DFT results

Compound & Theory & Remark & Result \\
\hline
a-ZrO$_{2}$ covered by largely disordered HfLa, with 4.5 interfacial O atoms per nm² & r²SCAN & a learned potential made the glass; this method failed its lab check & effective work function 3.494 eV \\
Ag (001)/Sb$_{2}$O$_{3}$ (100) & r2SCAN+rVV10 & this method failed a lab check: a work of adhesion's change between two substrates & work of separation 0.39 J/m²; work of adhesion (at most twice the metal's surface energy) 0.39 J/m²; contact angle 135 degrees \\
cubic AlAs (110) grown on chalcopyrite MgGeAs$_{2}$ (110) & HSE06 & not checked against measurements & valence offset (film less substrate) -0.23 eV; conduction offset (film less substrate) 0.22 eV \\
Cr$_{3}$Ga contact to SiGe (110) & r²SCAN & - & interface energy 1.24 J/m² \\
fcc Al (111) on top of cubic Na$_{2}$Se (111) & r2SCAN+rVV10 & - & shortest distance across 2.94 Å; interface dipole 1.55 eV \\
YIr on AlGaN2(10-10) & r2SCAN with HSE06 band edges & this method failed its lab check & electron barrier 1.93 eV; hole barrier 2.26 eV \\
orthorhombic GeS (100) on top of monoclinic Bi$_{2}$O$_{3}$ (010) & r2SCAN+rVV10 & - & work of separation 0.41 J/m²; shortest distance across 1.94 Å; interface dipole 1.41 eV \\
P-3m1 PtSe2(0001) on Fm-3m Li2O(111) & r2SCAN+rVV10 with HSE06 band edges & this method failed a lab check: a barrier's change between two metals on one substrate & electron barrier 5.67 eV; hole barrier 1.00 eV \\